{"compound": "NiRhV4Ta2", "space_group": "Pm, no. 6", "method": "LAK", "DOS within ~0.4 eV of EF [states/eV per atom]": 0.955}
{"compound": "AuNi3Sb8", "space_group": "R-3, no. 148", "method": "r²SCAN+rVV10", "DOS within ~0.4 eV of EF [states/eV per atom]": 0.362}
{"compound": "Pt4YGe", "system": "(001) slab, about 14 Å thick (on the ordered crystal's own axes), with La for the outermost Y", "method": "WC", "vacuum work function [eV]": 2.9}
{"compound": "BeCsF3", "space_group": "P212121, no. 19", "method": "PBEsol", "remark": "doubtful", "orientationally averaged effective hole mass (harmonic average) [m₀]": 5.884}
{"compound": "Y3NO3", "space_group": "R-3m", "system": "P substituting for N, 1 in 4", "method": "HSE06", "computed largest gap near EF [eV]": 2.650, "computed gap between the highest occupied and lowest unoccupied levels [eV]": 2.650}
{"compound": "AlCu2CaS4", "space_group": "I-42m, no. 121", "system": "substitutional gallium on the aluminum site, 1 in 4", "method": "PET-MAD-S 1.6 (machine-learned potential)", "substitution energy [eV]": 1.0}
{"compound": "CoScP", "space_group": "Pnma, no. 62", "method": "r2SCAN", "cell volume per atom [A^3/atom]": 13}
{"compound": "InGa5N3As3", "space_group": "P3m1", "system": "C substituting for N (site 1 of 3), 1 in 12", "method": "revPBE0", "computed gap between the highest occupied and lowest unoccupied levels [eV]": 0.000}